Simulation summary

| Crystal | Space group | Case | Functional | Remark | Result |
|---|---|---|---|---|---|
| MoAl5 | P6322 | - | WC | - | D(E) averaged from about 0.4 eV below to about 0.4 eV above E<sub>F</sub> 0.196 states/eV per atom |
| Co<sub>3</sub>NiSi<sub>8</sub> | R-3m | (0001) in-plane biaxial strain of -3%, no out-of-plane cell relaxation | r²SCAN | - | D(E) averaged from about 0.4 eV below to about 0.4 eV above E<sub>F</sub> 0.231 states/eV per atom |
| VO<sub>2</sub> | I4<sub>1</sub>/a | keeping the NbO<sub>2</sub> lattice | GGA-PBEsol | - | D(E) averaged from about 0.4 eV below to about 0.4 eV above E<sub>F</sub> 0.544 states/eV per atom; spin polarisation near the Fermi level 98.77 %; largest on-site spin moment 1.217 μ_B |
| Ta<sub>5</sub>B<sub>6</sub> | Cmmm | - | GGA-PBE | - | D(E) averaged from about 0.4 eV below to about 0.4 eV above E<sub>F</sub> 0.253 states/eV per atom |
| MnNi | Amm2 | - | r²SCAN | - | D(E) averaged from about 0.4 eV below to about 0.4 eV above E<sub>F</sub> 0.877 states/eV per atom; largest on-site spin moment 3.229 μ_B |
| WTi3O8 | P2/m | - | GGA-PBE | doubtful | D(E) averaged from about 0.4 eV below to about 0.4 eV above E<sub>F</sub> 0.397 states/eV per atom |
| Cr<sub>3</sub>O | P-31c | - | WC | - | D(E) averaged from about 0.4 eV below to about 0.4 eV above E<sub>F</sub> 1.119 states/eV per atom |
| MnFe<sub>4</sub>Pd<sub>11</sub> | Cm | - | AM05 | - | D(E) averaged from about 0.4 eV below to about 0.4 eV above E<sub>F</sub> 0.923 states/eV per atom; spin polarisation near the Fermi level -43.15 %; largest on-site spin moment 3.708 μ_B |